[r2SCAN+rVV10] amorphous HfO2 surface with OH groups at a density of 6.7 nm⁻², following the adsorption step Ru(PhEt)(Et-chd) + O-H* → O-Ru(PhEt)(Et-chd·H)*, reaction Ru(PhEt)(Et-chd·H)* + H2 → RuH(PhEt)(Et-chd·H)* + H* (with that H on an atom that held the fragment), 1.19 nm² supercell (remark: one patch of a glass that a learned potential made; the precursor's own reaction is doubtful): product-state length of the newly formed H–O bond = 0.99 Å, product-state length of the newly formed Ru–H bond = 1.63 Å
[r2SCAN+rVV10] TiN(111), with a full layer of O in the places of the next N, and H on one O in three, carrying the product of Ru(chd)(CO)3 → Ru(chd)(CO)2* + CO, reaction Ru(chd)(CO)2* + H2 → Ru(chd)(CO)(H2)* + CO, 0.93 nm² cell (remark: the saddle may be that of another motion): net Bader charge of the reacting Ru atom at the TS = 0.63 e, net Bader charge of the reacting C atom at the TS = 1.19 e
[transition-state theory on r2SCAN+rVV10] bare W(110) surface, reaction MoF6 → MoF5* + F* at a full inhibitor layer of butanal (bound by butanal → C4H7O* + ½ H2; 4.0 per nm²), 1.48 nm² supercell, gas pressure 10 Pa (remark: not checked against measurements; from a constrained structure, not a true saddle; the adsorbed precursor is ionized, so this holds only at about one per cell; the top may be a constrained point on the way into the layer; with estimated vibrations): log10 of the prefactor of the reaction from the adsorbed state in s⁻¹ at 400 °C = 12.0, log10 of the first-order rate constant for reaction of the adsorbed species, in s⁻¹, at 400 °C = 10.2
[rev-vdW-DF2//r2SCAN+rVV10] amorphous SiO2 with 4.1×10¹⁴ OH/cm², reaction O-[C3H9Si]* + Si(OH)(OtBu)3 → O-Si(OtBu)3* + [C3H9Si]OH (Si(OH)(OtBu)3 = tris(tert-butoxy)(hydroxy)silane) at a full inhibitor layer of (dimethylamino)trimethylsilane (bound by SiMe3(NMe2) + H* → SiC3H9* + C2H7N; 2.8 per nm²), 1.45 nm² supercell (remark: not checked against measurements; from a constrained structure, not a true saddle; one patch of a glass that a learned potential made; the slab has a lower form): E_TS − E(separated reactants) = 3.00 eV, activation energy from the adsorbed state = 3.68 eV